Calculated properties

crystal  system  method  remark  height of the crossing point above the initial-state minimum in the configuration coordinate diagram, hole capture at q = 0 [eV]  nonradiative hole capture barrier in the Marcus approximation, charge state 0 before capture [eV]
baddeleyite-type HfO₂  vanadium substitutional on hafnium, net spin 0 μB at charge +1 and 1 μB at charge 0  HISS  the host also self-traps holes; such barriers missed their lab check, and real ones can be far lower  0.08  0.03